DFT results

With DFT (r2SCAN), we obtain for Ho2Pt6B (R-3m) a phonon-limited resistivity at room temperature along the most conductive direction (r2SCAN) of 23.77 μΩ-cm. Calculations on the mercury thallium sulfide Hg₃Tl₃S (P2₁/m) with DFT (r2SCAN) yield a phonon-limited resistivity at room temperature along the most conductive direction (r2SCAN) of 53.54 μΩ-cm.